| compound | space group | method | remark | S (undoped, τ ∝ 1/DOS, 300 K) [μV K⁻¹] | S (undoped, τ ∝ 1/DOS, 600 K) [μV K⁻¹] | S (undoped, τ ∝ 1/DOS, 900 K) [μV K⁻¹] |
|---|---|---|---|---|---|---|
| tetraindium triselenide (In4Se3) | No. 58 | r2SCAN with spin–orbit coupling | The undoped crystal's own electrons and holes change the coefficient by 10 μV/K or more up to 10¹⁸ per cm³ at 600 K and up to 10¹⁹ at 900 K, and the second set's often at heavier doping and lower temperature too. Those values, of which some even have their sign reversed, hang on the gap, and on giving electrons and holes the same relaxation time. r2SCAN usually makes a gap too narrow. HSE06 gives these bands a gap of 0.59 eV | -488 | -297 | -232 |